Simulation summary

| Crystal | Space group | System | Functional | Theoretical lowest direct band-gap energy E_dir [eV] |
|---|---|---|---|---|
| GaAl2As3 | P3m1, No. 156 | +2% biaxial strain parallel to (10-10) | DFT (PBEsol) | 0.778 |